Crystal & Space group & System & Functional & Remark & Change in total supercell magnetisation on introducing a vacancy [Bohr magnetons] \\
\hline
LaPdCd & P$\bar{6}$2m, no. 189 & neutral vacancy on the palladium sublattice (V$_{Pd}$) & DFT (r2SCAN) & - & 0.00 \\
Ba$_2$MnRuO$_6$ & R$\bar{3}$m, no. 166 & neutral vacancy on the oxygen sublattice (V$_{O}$) & DFT (r2SCAN) & - & 0.00 \\
Ba$_9$Nb$_{10}$O$_{30}$ & P$\bar{1}$, no. 2 & neutral vacancy on the niobium sublattice (V$_{Nb}$) & DFT (r2SCAN) & - & 0.00 \\
Na$_2$AuSb & Cmcm, no. 63 & neutral vacancy on the gold sublattice (V$_{Au}$) & r2SCAN+rVV10 & - & 0.98 \\
Li$_9$SrPd$_3$ & C2/m, no. 12 & neutral vacancy on the strontium sublattice (V$_{Sr}$) & r2SCAN+rVV10 & - & 0.00 \\
Mg4HgS5 & R3m & neutral Mg vacancy & DFT (r2SCAN) & unsure & 0.00 \\
RuTaO$_4$ & I4$_1$md, no. 109 & neutral vacancy on the oxygen sublattice (V$_{O}$) & DFT (r2SCAN) & - & 0.00 \\
Nb$_5$Al$_2$C$_3$ & R$\bar{3}$m, no. 166 & neutral vacancy on the aluminum sublattice (V$_{Al}$) & DFT (r2SCAN) & - & 0.00 \\
MgV2Ru3 & P4/mmm & neutral V vacancy & DFT (r2SCAN) & - & 0.00 \\
MgCrN$_2$ & R$\bar{3}$m, no. 166 & neutral vacancy on the nitrogen sublattice (V$_{N}$) & r2SCAN+rVV10 & - & 3 \\
CaPtSn & Pnma, no. 62 & neutral vacancy on the tin sublattice (V$_{Sn}$) & DFT (r2SCAN) & - & 0.00 \\
ZnGa$_3$ON$_3$ & P1, no. 1 & neutral vacancy on the nitrogen sublattice (V$_{N}$) & DFT (r2SCAN) & unsure & 0.00 \\